EuAl35ON35 (P3m1, No. 156) by PBE0 -> V/N 11 A^3/atom